Task: estimate the HSE06 on r2SCAN geometries result for a Zn atom (bonded to 4 O; 2.51 Å from the defect) at interstitial H (charge +1; as a hydroxyl; nearest metals Zn at 2.5 Å, Zn at 2.6 Å, In at 2.6 Å, In at 2.6 Å and In at 2.8 Å) in amorphous In-Ga-Zn oxide (In:Ga:Zn = 5:1:6) (remark: such values missed their lab check; a learned potential made the glass).
Answer: QCC C_Q for Zn-67 -14.0 MHz

Task: estimate the HSE06 + Boltzmann transport with a constant mean free path result for Mo3S3Br (R-3, #148) (geometry optimized at the r²SCAN level) (remark: the same calculation in r2SCAN missed its lab check; a component's sign depends on the scattering that is assumed).
Answer: weak-field ordinary Hall coefficient at 295 K with the magnetic field along the a axis 0.733 ×10⁻¹⁰ m³/C, low-field ordinary Hall coefficient R_H at 295 K for B ∥ c -4.03 ×10⁻¹⁰ m³/C and ordinary ⟨R_H⟩ (295 K, B → 0, orientation average) -0.854 ×10⁻¹⁰ m³/C

Q: What does optB88-vdW//r2SCAN+rVV10 give for HfCl4 adsorbed on a full inhibitor layer of butylamine (bound by BuNH2 → C4H10N* + ½ H2; 6.1 per nm²) on pristine Cu(111) (simulation cell cross-section 1.48 nm²) (remark: not checked against measurements)?
A: The adsorption energy for molecular (undissociated) adsorption, negative if favorable is -0.41 eV.

Q: What does harmonic transition-state theory on optB88-vdW//rev-vdW-DF2 give for Al(CH3CH(CH2)CH3)(CH3O)(ad) dissociation to Al(CH3CH(CH2)CH3)(ad) + CH3O(ad) over Al3Ta(110) with Al termination (remark: the same calculation in rev-vdW-DF2 missed its lab check on barriers)?
A: The log10 of the forward rate constant in s⁻¹ at 200 °C is 3.5, the log10 of the forward rate constant in s⁻¹ at 300 °C is 5.0, the log10 of the forward rate constant in s⁻¹ at 400 °C is 6.1 and the log10 of the backward rate constant in site⁻¹ s⁻¹ at 300 °C and unit coverages is 10.5.

Q: What does r²SCAN give for a Zn atom (bonded to 4 O; 3.61 Å from the defect) at interstitial H (charge -1; as H on metal; nearest metals Ga at 1.6 Å, Zn at 2.1 Å, Ga at 2.7 Å, Ga at 3.1 Å and Ga at 3.2 Å) in amorphous phase of In-Ga-Zn-O with 1:2:1 cation stoichiometry (remark: not checked against measurements; a learned potential made the glass; usually not the lowest form at this charge; includes a lasting rearrangement of the glass; without the cell's charged background, about 0.2 eV higher per unit of positive charge; with the core hole its sign may differ)?
A: The Zn 1s BE shift (initial state only) vs. mean Zn BE of the defect-free film is 0.43 eV and the initial-state Zn 1s core-level binding energy shift relative to the same atom in the defect-free structure is -0.11 eV.

Q: What does HSE give for hydrogen in an interstitial position complexed with an aluminum monovacancy in aluminum nitride (charge -1, spin 1/2, about Cs symmetry, nucleus: N with 4 Al at 1.89 to 1.93 Å, 2.87 Å from the atom with the most spin, mean of 2 alike)?
A: The integrated p spin density inside the atomic PAW sphere is 0.027 electrons.

Task: estimate the HSE06 (relaxed in HSE06) result for an O vacancy in amorphous In-Ga-Zn oxide (In:Ga:Zn = 2:1:2) (161-atom sample no. 7) (remark: a learned potential made the glass; not checked against measurements; the highest saddle's energy is only estimated).
Answer: percolation threshold energy for long-range hopping above the most stable site, charge state +2 1.26 eV

Task: estimate the RPBE ΔSCF on r2SCAN+rVV10 geometries result for a Mg atom (bonded to 7 C, and to 2 Si and Ti of the surface) of intact adsorbed MgCp2 on bare C54-TiSi2(001) (coverage 0.64 per nm²) (remark: its lab check passed, but had no case like this; the thin slab distorts; the surface is metastable, as it has a lower form; partly dissociated, with a bond stretched by over 18%; its calibration, in a metal, may not carry over).
Answer: binding energy E_b of the magnesium 2p3/2 level with respect to the Fermi energy after calibration to one experimental line 50.75 eV

Task: estimate the HSE result for BaCu (P63/mmc) (r2SCAN structure) (remark: without dispersion, so weakly bound layers or chains may lie too far apart).
Answer: resistivity–mean free path product for transport along a, constant-λ approximation 34.1 ×10⁻¹⁶ Ω m², ρ₀λ product along c (constant mean free path approximation) 33.3 ×10⁻¹⁶ Ω m² and resistivity scaling figure of merit ρλ (constant-λ approximation, from orientation-averaged σ) 33.9 ×10⁻¹⁶ Ω m²

Q: What does optB86b-vdW on r2SCAN geometries give for Ni migration by the vacancy mechanism in Al3Sc (Pm-3m) (on Al's site, paired with a vacancy of Al) (remark: not checked against measurements)?
A: The impurity–vacancy binding energy (positive if attractive) is -0.12 eV.

Task: estimate the DD-PBE0 on HSE06 geometries result for Mn on In's site in bixbyite In2O3 (Ia-3) (charge 0, spin 2, on the In site with 6 O at a mean 2.19 Å, about C2 symmetry, nucleus: In with 6 O at 2.14 to 2.25 Å, 3.39 Å from the atom with the most spin, mean of 2 alike).
Answer: NQCC of ¹¹⁵In -132 MHz and Voronoi spin population of the atom 0.002 electrons

Task: estimate the r2SCAN on HSE06 geometries result for carbon in an interstitial position complexed with a substitutional zinc impurity in silicon (charge -1, spin 1/2, about C2v symmetry, nucleus: Si with 4 Si at 2.34 to 2.36 Å, 5.2 Å from the atom with the most spin, mean of 4 alike) (remark: a lower, rearranged state exists; the isotropic part lacks core polarization).
Answer: ²⁹Si isotropic hyperfine coupling constant -17.5 MHz and ²⁹Si dipolar hyperfine coupling T (A∥ = a_iso + 2T) -1.37 MHz

Task: estimate the RPBE//PBE0-D3(BJ) result for the gas-phase reaction [CH3][N]1[SiH]2[N]([CH3])[C]12[CH3] → [CH3][N]1[SiH]2[N][C]12[CH3] + CH3.
Answer: ΔH_rxn at 298 K 238.5 kJ/mol

Q: What does r²SCAN give for an added molybdenum atom in amorphous SiOₓ at x = 1.5 (E_F at midgap) (remark: not checked against measurements; the glass is a bond-switching model; no lower charge was tried)?
A: The preferred charge state is 0.00 e.

Task: estimate the a collision-limit estimate on CCSD(T)//PBE0-D3(BJ) result for the gas-phase reaction SnH2Me2 → SnHMe2 + H (remark: not checked against measurements).
Answer: log10 of an upper bound on the high-pressure rate constant in s⁻¹ at 200 °C -18.5, log10 of an upper bound on the high-pressure rate constant in s⁻¹ at 300 °C -12.3 and log10 of an upper bound on the high-pressure rate constant in s⁻¹ at 400 °C -8.0

Q: What does optB88-vdW//r2SCAN+rVV10 give for the reaction AlEt3 → C6H14Al* + H* (by C-H scission; AlEt3 = triethylaluminium) on pristine Mo(110) (simulation cell cross-section 1.12 nm²) (remark: not checked against measurements)?
A: The reaction energy from the separated reactants to the adsorbed products, with the surface annealed is -2.99 eV.